crystal	symmetry	theory	result
ZnCaOS	P6_3mc	r2SCAN	volume 17 Å3/atom
RhBaSi3	I4mm	r2SCAN, for the best-conducting or the mean polarisation	ħω_p of the lowest plasmon (most conductive polarisation or polarisation average) 14.64 eV
LaPbTlCl6	P-6	r2SCAN	high-frequency dielectric constant 4.40
Mg2SrSb2	P-3m1	r2SCAN+rVV10	electron DOS mass 1.15 m_0; smallest principal value of the conduction-band effective mass tensor 0.24 m_0; largest principal value of the conduction-band effective mass tensor 1.45 m_0; splitting between the lowest and next conduction bands at the conduction band minimum 1.86 eV; m*_DOS,h 1.05 m_0; hole effective mass in the lightest direction 0.46 m_0